DFT results

| compound | symmetry | system | theory | result |
|---|---|---|---|---|
| monoclinic TaNb4Ga3 | C2/c | neutral Nb monovacancy, supercell of 32 atoms | HSE06 | density of states within about 0.4 eV of the Fermi energy 0.461 states/eV per atom |
| Ga6AlN7 | Cm | neutral Ga vacancy (site 3 of 6), 28-atom cell | r2SCAN | net μ_spin per cell 3 Bohr magnetons; maximum spin magnetic moment on a single atom 0.597 Bohr magnetons |